Calculated properties

| crystal | symmetry | system | method | result | experiment |
|---|---|---|---|---|---|
| I1 In1 Se1 | P3m1 | - | r2SCAN+D3(BJ) | hole mass (harmonic mean over directions) 0.794 m_e | - |
| Cd1 S1 | P3m1 | - | r²SCAN | hole mass (harmonic mean over directions) 0.381 m_e | Cd1 S1 (P63mc): hole mass 0.8 m_e (300 K) |
| double perovskite Ca2LaNbO6 | - | uniaxial [001] strain of -0.5% | GGA-PBEsol | hole mass (harmonic mean over directions) 3.185 m_e; energy relative to the unstrained cell 0.160 meV/atom; uniaxial stress, positive in tension -0.630 GPa | - |
| Cd5 S2 Te4 Zn1 | Cm | biaxially strained by +3% in the (001) plane | r²SCAN | hole mass (harmonic mean over directions) 0.315 m_e; mean in-plane stress, positive in tension 2.316 GPa | - |
| ilmenite-type ZnSnO3 | - | under an applied pressure of 10 GPa | vdW-DF2 | hole mass (harmonic mean over directions) 2.801 m_e | - |
| InAl4As4Sb | I-4m2 | - | LAK | hole mass (harmonic mean over directions) 0.254 m_e | - |
| Cd5 Mg1 S5 Se1 | Cm | - | GLLB-SC | hole mass (harmonic mean over directions) 0.557 m_e | - |
| As2 Cd1 Rb2 Sr1 | P-4m2 | - | WC | hole mass (harmonic mean over directions) 0.868 m_e | - |